Simulation summary

Within DD-PBE0 on HSE06 geometries, a Ni_Al center in wurtzite AlN (charge -1, spin 1, about Cs symmetry, nucleus: Ni with 4 N at 2.01 to 2.03 Å, part of the defect and with the most spin) (remark: transition-metal guests' couplings missed their lab check; much of the isotropic part may be the PAW potential's error; the orbital term is left out, and may be large) is found to have an isotropic component of the nickel-61 hyperfine tensor of 48.9 MHz. Ni on Mg's site in MgO [Fm-3m] (charge +1, spin 1/2, about D4h symmetry, nucleus: Ni with 6 O at 1.94 to 2.13 Å, part of the defect and with the most spin) was studied in HSE06 (remark: transition-metal guests' couplings missed their lab check; much of the isotropic part may be the PAW potential's error; the orbital term is left out, and may be large), where its isotropic component of the nickel-61 hyperfine tensor equals 49.4 MHz.